Computed values

DFT-PBE gives the (010) facet of VSn₂ (space group Fddd) (7.1 Å thin film) an electron work function of 4.11 eV.
DFT-PBEsol predicts that the (100) facet of Ti₂CSi (space group Imm2) (7.3 Å thin film) has an electron work function of 4.14 eV.
DFT-PBEsol predicts that the (100) facet of Co₃Pd (space group Imm2) (6.4 Å thin film) has an electron work function of 4.58 eV.
DFT-r2SCAN predicts that the (101̄0) facet of TaVC₂ (space group R3̄m) (5.3 Å thin film) has an electron work function of 4.30 eV.
PBE+D3(BJ) predicts that a sheet of ZrSeTe (space group P3m1) (1 layer) has an electron work function of 4.87 eV.
DFT-PBE predicts that a 2D sheet of Y₂C₂IBr has an electron work function of 4.44 eV.
revPBE predicts that the (110) facet of PtNiGeSi (space group P4mm) (9.5 Å thin film) has an electron work function of 4.54 eV.
PBEsol+D3(BJ) gives the (110) facet of Cu (8.9 Å thin film) an electron work function of 4.46 eV. In the lab, it shows a work function of 4.5 eV (single crystal, (110) face, angle-resolved photoemission).